First-principles data

Compound & Symmetry & Theory & Reflectance at 589 nm [%] & 589 nm refractive index & 589 nm extinction coefficient & 193 nm refractive index & 193 nm extinction coefficient \\
\hline
tetragonal ZnLa₂C₂ & I4/mmm & r²SCAN & 44.78 & 3.636 & 2.201 & 1.871 & 1.535 \\